crystal	symmetry	functional	remark	E$_{f}$ [eV/atom]
MnNi3	P-6m2	r2SCAN meta-GGA	doubtful	0.04